Calculated properties

We ran HISS on the (010) surface of BaScAuS3 in P21/m (3.9 Å film) and found that its calculated smallest direct gap is 4.177 eV.
When a neutral missing Pt atom (7-fold site) in Ba3Pt7Cu2 in R-3m, No. 166 (36-atom cell, from the pure elements) is calculated with r²SCAN+SOC (remark: doubtful: it includes the strain energy of another functional's geometry), the formation energy is 1.69 eV.
When Fe substituting for In (9-fold site) in La5In3O in Fmmm, No. 69 (1 in 12) is calculated with PBEsol, the substitution energy is 2.01 eV.
We ran PBEsol on TaRh5Ga4 in P4/mmm, No. 123 and found that its elastic constant C33 is 316.1 GPa, its elastic constant C44 is 102.7 GPa, its Poisson's ratio (Hill average) is 0.324, its longitudinal speed of sound in a polycrystal is 5.411 km/s, its transverse speed of sound in a polycrystal is 2.762 km/s and its elastic Debye temperature is 384.3 K.
We ran LDA on V2SnO6 in P-31m, No. 162 (remark: doubtful: it includes the strain energy of another functional's geometry) and found that its formation energy is -2.50 eV/atom.
When the (11-20) Sc2SeS surface in P6_3/mmc, No. 194 (9.2 Å film) is calculated with LDA (remark: doubtful: it includes the strain energy of another functional's geometry), the surface energy is 1.29 J/m2.
We ran r2SCAN on a neutral missing In atom (site 2 of 3) in ScIn6GaN8 in C2/m, No. 12 (32-atom cell) and found that its mean outward shift of the defect site's first shell of neighbours is 0.128 Å and its largest shift of a host atom is 0.237 Å.
When W3Mo3Al2 in Pmm2 is calculated with HSE06, the formation energy is -0.15 eV/atom.
When TaPtSe3Te in Cm, No. 8 is calculated with HSE06+D3(BJ) (remark: doubtful: it includes the strain energy of another functional's geometry), the formation energy is -0.49 eV/atom.
We ran r2SCAN on O substituting for N (site 1 of 3) in TaNb6C2N5 in P-6m2, No. 187 (6.67% O) and found that its lattice constant a is 2.977 Å, its lattice constant c is 20.13 Å, its mean distance from the doped site to its 6 nearest neighbours is 2.275 Å and its change in volume per atom is 0.118 %.
When neutral F at an interstitial site in SrSbAsO6 in P312, No. 149 (27-atom cell) is calculated with DD-r²SCANH, the calculated widest gap near the Fermi level is 4.292 eV, the calculated gap between filled and empty levels is 4.292 eV, the net spin moment of the cell is 1 μB and the largest spin moment on one atom is 0.585 μB.
When the (10-10) Zn6Se5Te surface in P31m, No. 157 (6.0 Å film) is calculated with Stillinger-Weber (force field), the surface energy is 0.92 J/m2.
We ran r2SCAN on a neutral Ti-on-Zn antisite in Ti2Ni9Zn in P4/mmm (48-atom cell) and found that its spin polarisation near the Fermi level is -31.55 %.
When InAlPSb in Cm is calculated with PBEsol, the mean electron effective mass is 0.13 m_e.
We ran HSE06 on Te substituting for S (site 1 of 3) in Ag3AsS4 in Pmn21 (1 in 16) and found that its calculated widest gap near the Fermi level is 1.313 eV and its calculated gap between filled and empty levels is 1.313 eV.
When Ta3NbCo8 in Imm2, No. 44 is calculated with r2SCAN, the density of states within about 0.4 eV of the Fermi level is 1.222 states/eV per atom, the spin polarisation near the Fermi level is -15.74 % and the largest spin moment on one atom is 1.714 μB.
When Au substituting for Sn in Cu3Sn in P6_3/mmc, No. 194 (1 in 6) is calculated with optB86b-vdW, the density of states within about 0.4 eV of the Fermi level is 0.291 states/eV per atom.
We ran HSE06 on the (1 1 0) GdPtSi surface in I4_1md, No. 109 (5.8 Å film) and found that its density of states within about 0.2 eV of the Fermi level is 0.450 states/eV per atom, its spin polarisation near the Fermi level is -14.65 % and its largest spin moment on one atom is 7.148 μB.
When a neutral missing N atom (next to 3 Nb and 3 Zr) in HfZrNb2N4 in P-6m2, No. 187 (32-atom cell) is calculated with PBEsol, the density of states within about 0.4 eV of the Fermi level is 0.378 states/eV per atom.
When a thin (010)-oriented layer of Au5Cu (about 8 Å thick ({11-20} on the underlying hexagonal axes), with Ag for the outermost Au) is calculated with HISS, the work function is 4.12 eV.
When CsNa2Bi in P-3m1, No. 164 is calculated with HSE06, the calculated widest gap near the Fermi level is 0.490 eV and the calculated gap between filled and empty levels is 0.490 eV.
We ran HSE06 on Nb4AlC3 MAX phase and found that its density of states within about 0.4 eV of the Fermi level is 0.246 states/eV per atom.
We ran r2SCAN on Ti5N2 in P-1, No. 2 and found that its lattice constant a is 4.997 Å, its lattice constant b is 5.723 Å and its lattice constant c is 7.080 Å.
When CaRh2Ge2 in P4/nmm, No. 129 is calculated with SOGGA, the density of states within about 0.2 eV of the Fermi level is 0.452 states/eV per atom.
We ran PBEsol+SOC on EuFCl in P4/nmm, No. 129 and found that its calculated widest gap near the Fermi level is 0.255 eV and its calculated gap between filled and empty levels is 0.255 eV.
We ran LDA on the (1 1 0) MoRh2Zn surface in P4/mmm, No. 123 (7.9 Å film) (remark: doubtful: it includes the strain energy of another functional's geometry) and found that its surface energy is 2.71 J/m2.
When the (0 0 1) ZrNiSi2 surface in Cmcm, No. 63 (3.8 Å film) is calculated with HSE06, the density of states within about 0.2 eV of the Fermi level is 0.390 states/eV per atom.
When a thin (100)-oriented layer of Cd2HgTe3 (about 14 Å thick ({11-20} on the underlying hexagonal axes), with Se for the outermost Te) is calculated with HISS, the calculated smallest direct gap is 1.938 eV.
When a neutral native As interstitial in In4PAs2Sb in I-4, No. 82 (32-atom cell, from the pure elements) is calculated with SCAN+rVV10 (remark: doubtful: it includes the strain energy of another functional's geometry), the formation energy is 2.38 eV.
When the (11-20) surface of Sc4Au3In in R-3m (12.0 Å film) is calculated with SOGGA, the density of states within about 0.2 eV of the Fermi level is 0.892 states/eV per atom.
When K2IrO4 in C2/m, No. 12 is calculated with LDA, the density of states within about 0.2 eV of the Fermi level is 0.702 states/eV per atom.
We ran PET-OMat-S (machine-learned potential) on Ce substituting for La in SrLaRh5As2 in P4/mmm (1 in 4) and found that its substitution energy is -0.82 eV.